Computed values

When SiSn (space group No. 186) is calculated with PBEsol, the mean atomic volume is 26.9 Å³/atom.

When Ir5CoAl4 (space group P4/mmm) is calculated with r2SCAN (remark: doubtful: the cell isn't fully relaxed), the formation energy per atom is -0.82 eV atom⁻¹.

We ran PET-MAD-S 1.6 (machine-learned potential) on BeMgGe2As4 (space group I-42m) and found that its elastic stiffness coefficient c44 is 46.72 GPa, its Poisson's ratio from the Hill-averaged bulk and shear moduli is 0.267, its polycrystalline longitudinal elastic wave velocity v_l is 4.939 km s⁻¹, its transverse elastic wave velocity in the polycrystal is 2.786 km s⁻¹ and its θ_D from the mean sound velocity is 327.9 K.

When BaNbSb₂O₈ (space group No. 164) is calculated with LAK, the electronic density of states near the Fermi level (within about 0.4 eV) is 0.190 states/eV per atom.

When AlIrLi₂ (space group No. 139) (on the lattice of MgIrLi2) is calculated with PBEsol (remark: doubtful), the electronic density of states near the Fermi level (within about 0.2 eV) is 0.403 states/eV per atom and the average Fermi velocity is 6.428 10⁵ m/s.

We ran SCAN on ScGeSbS₄ (space group No. 160) and found that its electron band mass is 0.96 m₀.

We ran r2SCAN on MoIrAu (space group No. 11) and found that its bulk modulus B is 270 GPa.

We ran r²SCAN+SOC on Hf₂Sn (space group No. 139) (+1.5% biaxial strain in the (001) plane) and found that its average Fermi velocity is 3.356 10⁵ m/s, its strain energy E_s is 6.528 meV atom⁻¹ and its direction-averaged in-plane stress σ_ip (positive for tension) is 3.160 GPa.

We ran MGGAC on FeNi₉Zn₂ (space group No. 123) (at 5 GPa) and found that its total magnetic moment per atom is 0.66 μB per atom.

When BaAgBr6 (space group C2/m) is calculated with PET-MAD-S 1.6 (machine-learned potential), the formation energy per atom is -1.10 eV atom⁻¹.

We ran BEEF-vdW on CdHg₄Se₃Te₂ (space group No. 8) and found that its mean atomic volume is 34.2 Å³/atom.

When In₂MoWN₆ (space group No. 146) is calculated with PBEsol, the ε(0) is 39.6.